MgZnO2 (R3m), +2.4% biaxial strain in the (0001) plane
functional: RPBE
energy relative to the unstrained structure: 9.973 meV/atom
average in-plane stress (σ<sub>xx</sub> + σ<sub>yy</sub>)/2 (tensile > 0): 5.242 GPa